Calculated properties

| crystal | system | functional | remark | result |
|---|---|---|---|---|
| anatase-type TiO$_2$ with Ti-site co-doping by 1 Ca and 2 Ta per 16 formula units | energetically most favorable arrangement found, stress-free cell (P1), referred to ideal anatase axes with a ≤ b, mechanically clamped single-domain response at 0 K | DFT (LDA) | the same calculation in r2SCAN+rVV10 missed its lab check; the cell is polar, so this may be a frozen ferroelectric's response | mean zero-frequency dielectric permittivity ε(0) 54.3; static dielectric constant along a 84.5; total (electronic + ionic) dielectric constant along b 53.2; total (ionic + electronic) dielectric constant in the c direction 25.2 |
| (001)-oriented SrTiO$_3$/BaZrO$_3$ perovskite superlattice | 3 and 1 cation planes in turn, stress-free, space group Pc, pseudocubic axes a ≤ b, single domain at 0 K and fixed strain | DFT (LDA) | the same calculation in r2SCAN+rVV10 missed its lab check; the cell is polar, so this may be a frozen ferroelectric's response; omits the quantum motion that keeps real SrTiO3 non-polar | mean zero-frequency dielectric permittivity ε(0) 71.0; total (electronic + ionic) out-of-plane dielectric constant 78.8; static dielectric constant along a 67.0; total (electronic + ionic) dielectric constant along b 67.0; total (ionic + electronic) dielectric constant in the c direction 78.8 |